DFT results

## amorphous Ti₀.₈B₀.₂O₁.₉ deposited on GaN
r2SCAN with hybrid band edges results
remark: a learned potential made the glass
VBM of GaN relative to Ti₀.₈B₀.₂O₁.₉: 1.228 eV

## amorphous Al2Ti2O7 on Ge
dielectric-dependent PBE0 results
remark: a learned potential made the glass; this method failed its lab check
calculated insulator band gap: 5.570 eV

## hexagonal VP(10-10)/β-W(100)
r2SCAN+rVV10 results
separation work: 4.21 J/m2
smallest cross-interface atomic separation: 2.36 Å
ΔΦ (VP relative to W): -0.30 eV

## Cu/InGaAs₂(110) Schottky contact
r2SCAN meta-GGA results
interfacial energy σ: 1.08 J/m2

## InₓAl₁₋ₓAs (x = 0.5)/In₀.₇₅Al₀.₂₅As₀.₇₅P₀.₂₅ heterostructure, strained to InP (110)
HSE06+SOC results
CBM of In₀.₇₅Al₀.₂₅As₀.₇₅P₀.₂₅ relative to In₀.₅Al₀.₅As: -0.199 eV
VBM of In₀.₅Al₀.₅As relative to In₀.₇₅Al₀.₂₅As₀.₇₅P₀.₂₅: -0.094 eV
calculated band gap of In₀.₅Al₀.₅As: 1.420 eV
calculated band gap of In₀.₇₅Al₀.₂₅As₀.₇₅P₀.₂₅: 1.126 eV

## rhombohedral InSe(0001)/paraelectric BaAl₂O₄(0001)
r2SCAN+rVV10 results
separation work: 0.33 J/m2
smallest cross-interface atomic separation: 2.89 Å
interface dipole potential step ΔV: -0.42 eV

## Pm-3m SrMnO3(111) on R-3c Al2O3(01-12)
r2SCAN+rVV10 results
separation work: 1.92 J/m2
smallest cross-interface atomic separation: 1.71 Å
interface dipole potential step ΔV: -1.61 eV

## cubic BaSe(100) on cubic PbSe(100)
r2SCAN+rVV10 with HSE06 band edges results
VBM of BaSe relative to PbSe: -1.18 eV